DFT results

ordered GaP0.8Sb0.2 (#8), neutral antimony-on-phosphorus antisite (site 4 of 4), 30-atom cell, from the pure elements / PET-OMAD-S (machine-learned potential) / formation energy: 0.77 eV
La2Zn5Al3 (#115), neutral lanthanum monovacancy, 40-atom cell, from the pure elements / r²SCAN+SOC / formation energy: 4.21 eV